With GGA-PBE, we obtain for rhombohedral barium hexafluorogermanate (#166) (ε_biaxial = +1.6%, strain plane (0001)) a lattice constant a of 7.617 Å and a lattice constant c of 7.164 Å. In the lab, unstrained BaGeF6 (BaSiF6 type, R-3m) shows a = 7.3, c = 7.11 Å.

With r²SCAN, we obtain for the neutral H interstitial (H(i)) in PbFCl-type zirconium oxysulfide (supercell of 48 atoms) a computed widest gap near the Fermi level of 1.204 eV and a computed gap between filled and empty levels of 0.000 eV.

With HSEsol, we obtain for the (11-20) surface of wurtzite InAs (P63mc) (8.6 Å film) an electron affinity of 3.90 eV. When InAs (cubic, F-43m) is measured, the electron affinity is 4.9 eV.

Calculations on substitutional Nb on the Ti site (Nb(Ti)) in orthorhombic titanium orthosilicate (#65) (1 out of 4) with GGA-PBE (remark: doubtful: the moment doesn't fit the electron count, so bands are partly filled on this k-mesh) yield a net spin moment of the cell of 0.601 μB and a largest spin moment on one atom of 0.184 μB.

With rVV10, we obtain for substitutional P on the O site (P(O)) (site 4 of 12) in monoclinic ordered W0.25Mo0.75O3 (#6) (dopant: P, 2.08%) a lattice constant a of 3.911 Å, a lattice constant b of 3.728 Å, a lattice constant c of 14.70 Å, a mean distance from the doped site to its nearest neighbour of 2.224 Å and a change in volume per atom of 3.850 %.

Calculations on the rhombohedral ordered Cd0.5Hg0.5S(11-20) surface (#160) (d_slab = 4.2 Å) with PBE0@PBE yield a computed smallest direct gap of 3.176 eV.

Calculations on the monoclinic CoPdSi2(001) surface (#4) (d_slab = 13.8 Å) with DFT-LDA yield a density of states within about 0.2 eV of the Fermi level of 0.444 states/eV per atom.

With optB88-vdW, we obtain for an atomically thin sheet of monoclinic Mo2ReS3Se3 (#8) (N = 2 layers) (remark: doubtful: the cell may not be fully relaxed) a density of states within about 0.2 eV of the Fermi level of 0.500 states/eV per atom.